Simulation summary

Task: estimate the r²SCAN+rVV10 result for the VS2/MoSi2N4 monolayer junction.
Answer: unrelaxed interfacial cleavage energy 0.314 J m-2, interlayer spacing at the contact 3.27 Å, work function Φ of the contact 5.77 eV and change in E_vac after adding the 2D layer -0.366 eV

Q: What does r²SCAN+rVV10 give for the TiN(110)/BiOBr monolayer junction (remark: the sheet didn't stay whole)?
A: The unrelaxed interfacial cleavage energy is 1.09 J m-2, the interlayer spacing at the contact is 2.53 Å, the work function Φ of the contact is 3.08 eV and the change in E_vac after adding the 2D layer is 1.08 eV.

Q: What does r²SCAN+rVV10 give for monolayer TiS3 on Ru(0001) (remark: the sheet didn't stay whole)?
A: The unrelaxed interfacial cleavage energy is 2.92 J m-2, the interlayer spacing at the contact is 2.16 Å, the work function Φ of the contact is 5.25 eV and the change in E_vac after adding the 2D layer is -0.313 eV.

Q: What does r²SCAN+rVV10 give for monolayer ZrSe2 on Sb(0001)?
A: The unrelaxed interfacial cleavage energy is 0.264 J m-2, the interlayer spacing at the contact is 3.30 Å, the work function Φ of the contact is 4.43 eV and the change in E_vac after adding the 2D layer is 0.709 eV.